Simulation summary

| Compound | Case | Theory | Remark | Energy relative to AbCaB CbAcB stacking [meV per unit cell] | Interlayer separation measured between the facing planes of atoms [Å] |
|---|---|---|---|---|---|
| antiparallel bilayer of Bi2Te3 midway between AbCaB CbAcB and AbCaB AcBaC stacking | stacking notation starts at the bottom, capitals mark anions | rev-vdW-DF2 | not checked against measurements; sensitive to the choice of valence shells | 35.89 | 3.078 |